DFT results

At the r²SCAN+U level, the (110) surface of NiAl2O4 (Imma) shows a surface energy of 1.75 J/m^2. At the r²SCAN+D4 level, a (0001)-oriented surface of rhombohedral Mo1 W6 (R-3m, rhombohedral) shows a surface energy of 3.98 J/m^2.